At the DFT (r2SCAN) level, Fe2PdPt3 [Fddd, no. 70] shows a nearest neighbours (Fe–Pt) of 2.69 Å and a nearest neighbours (Pd–Pt) of 2.70 Å.

According to r2SCAN+rVV10, RbLi2YBr6 [R3, no. 146] has a nearest neighbours (Li–Br) of 2.66 Å, a nearest neighbours (Y–Br) of 2.80 Å and a nearest neighbours (Rb–Br) of 3.24 Å.

At the r2SCAN+rVV10 level, Sr14Sn3P12 [R3] shows a nearest neighbours (Sn–P) of 2.53 Å and a nearest neighbours (Sr–P) of 3.01 Å.

At the r2SCAN+rVV10 level, La2RhSi [R3m, no. 160] shows a nearest neighbours (Rh–Si) of 2.47 Å, a nearest neighbours (La–Rh) of 3.01 Å and a nearest neighbours (La–Si) of 3.03 Å.

At the r2SCAN+rVV10 level, Ba4RhAsBr2 [P2/m] shows a nearest neighbours (Ba–Rh) of 3.05 Å, a nearest neighbours (Ba–As) of 3.18 Å and a nearest neighbours (Ba–Br) of 3.45 Å.

According to DFT (r2SCAN), Sc3PdAl3Si2 [P-62m, no. 189] has a nearest neighbours (Al–Si) of 2.55 Å, a nearest neighbours (Pd–Al) of 2.59 Å and a nearest neighbours (Sc–Pd) of 2.78 Å.

At the DFT (r2SCAN) level, PrCo4B [P6/mmm] shows a nearest neighbours (Co–B) of 2.07 Å, a nearest neighbours (Co–Co) of 2.45 Å and a nearest neighbours (Pr–Co) of 2.94 Å.

At the DFT (r2SCAN) level, Ba5Mg4Ga [P4/mmm] shows a nearest neighbours (Ba–Ga) of 3.56 Å and a nearest neighbours (Ba–Mg) of 3.76 Å.

According to DFT (r2SCAN), RaNb2Xe5F22 [Fmmm, no. 69] has a nearest neighbours (Nb–F) of 1.90 Å, a nearest neighbours (Xe–F) of 2.01 Å and a nearest neighbours (Ra–F) of 2.83 Å.

According to DFT (r2SCAN), TiFeCuSn [F-43m, no. 216] has a nearest neighbours (Fe–Sn) of 2.68 Å, a nearest neighbours (Ti–Cu) of 2.68 Å and a nearest neighbours (Ti–Fe) of 2.68 Å.

According to DFT (r2SCAN), Ca2ZnN2 [C2/m] has a nearest neighbours (Zn–N) of 1.92 Å and a nearest neighbours (Ca–N) of 2.33 Å.

According to DFT (r2SCAN), RhIrP6 [C2/m, no. 12] has a nearest neighbours (P–P) of 2.24 Å, a nearest neighbours (Ir–P) of 2.35 Å and a nearest neighbours (Rh–P) of 2.35 Å.

At the r2SCAN+rVV10 level, C3H6Cl9N7OP6 [P-1, no. 2] shows a nearest neighbours (C–H) of 1.09 Å, a nearest neighbours (C–O) of 1.46 Å, a nearest neighbours (C–N) of 1.50 Å, a nearest neighbours (P–N) of 1.57 Å, a nearest neighbours (P–O) of 1.57 Å and a nearest neighbours (P–Cl) of 1.98 Å.

At the DFT (r2SCAN) level, Ca3InO [Pm-3m, no. 221] shows a nearest neighbours (Ca–O) of 2.43 Å and a nearest neighbours (Ca–In) of 3.44 Å.

At the DFT (r2SCAN) level, YScRu2 [Fm-3m, no. 225] shows a nearest neighbours (Sc–Ru) of 2.85 Å and a nearest neighbours (Y–Ru) of 2.85 Å.

According to DFT (r2SCAN), AgIn [P-6m2, no. 187] has a nearest neighbours (Ag–In) of 2.96 Å.

At the DFT (r2SCAN) level, TiGeSb [P4/nmm, no. 129] shows a nearest neighbours (Ge–Ge) of 2.62 Å, a nearest neighbours (Ti–Ge) of 2.75 Å and a nearest neighbours (Ti–Sb) of 2.85 Å.

According to DFT (r2SCAN), LaBTeO5 [Pbca, no. 61] has a nearest neighbours (B–O) of 1.36 Å, a nearest neighbours (Te–O) of 1.87 Å and a nearest neighbours (La–O) of 2.46 Å.

At the DFT (r2SCAN) level, Mn2RhZn [F-43m, no. 216] shows a nearest neighbours (Mn–Mn) of 2.62 Å, a nearest neighbours (Mn–Rh) of 2.62 Å and a nearest neighbours (Mn–Zn) of 2.62 Å.

According to DFT (r2SCAN), EuZrS3 [Pnma, no. 62] has a nearest neighbours (Zr–S) of 2.54 Å and a nearest neighbours (Eu–S) of 2.89 Å.

At the r2SCAN+rVV10 level, Cs2HgBr3Cl [Immm] shows a nearest neighbours (Hg–Cl) of 2.72 Å, a nearest neighbours (Hg–Br) of 2.75 Å and a nearest neighbours (Cs–Br) of 3.58 Å.

According to DFT (r2SCAN), Sc5Ge2Se2 [Cmce, no. 64] has a nearest neighbours (Sc–Ge) of 2.73 Å and a nearest neighbours (Sc–Se) of 2.76 Å.

At the r2SCAN+rVV10 level, Cs3Ti3Te11 [P2_1/c, no. 14] shows a nearest neighbours (Ti–Te) of 2.65 Å and a nearest neighbours (Cs–Te) of 3.71 Å.

According to DFT (r2SCAN), W3Mo [P4/mmm] has a nearest neighbours (W–Mo) of 2.74 Å and a nearest neighbours (W–W) of 2.74 Å.

According to DFT (r2SCAN), Hf2FeCo2IrAl2 [P-4m2, no. 115] has a nearest neighbours (Hf–Co) of 2.61 Å, a nearest neighbours (Hf–Fe) of 2.61 Å, a nearest neighbours (Co–Al) of 2.62 Å, a nearest neighbours (Fe–Al) of 2.62 Å and a nearest neighbours (Ir–Al) of 2.66 Å.

At the r2SCAN+rVV10 level, PN4H8Cl [Pbcn, no. 60] shows a nearest neighbours (N–H) of 1.01 Å, a nearest neighbours (P–N) of 1.61 Å and a nearest neighbours (H–Cl) of 2.28 Å.

According to DFT (r2SCAN), Li2EuSiO4 [I-42m] has a nearest neighbours (Si–O) of 1.64 Å, a nearest neighbours (Li–O) of 2.01 Å and a nearest neighbours (Eu–O) of 2.49 Å.

According to DFT (r2SCAN), Nd4Re2O11 [P4_2/n, no. 86] has a nearest neighbours (Re–O) of 1.88 Å and a nearest neighbours (Nd–O) of 2.34 Å.

According to DFT (r2SCAN), ditantalum carbide (Ta2C) [P-31m, no. 162] has a nearest neighbours (Ta–C) of 2.18 Å.

At the r2SCAN+rVV10 level, DySI [Pmmn, no. 59] shows a nearest neighbours (Dy–S) of 2.70 Å and a nearest neighbours (Dy–I) of 3.03 Å.

According to DFT (r2SCAN), CrV3Se6 [R3] has a nearest neighbours (Cr–Se) of 2.51 Å and a nearest neighbours (V–Se) of 2.53 Å.

At the DFT (r2SCAN) level, Tl3CdNp2O9 [P-3m1] shows a nearest neighbours (Np–O) of 1.97 Å, a nearest neighbours (Cd–O) of 2.32 Å and a nearest neighbours (Tl–O) of 2.97 Å.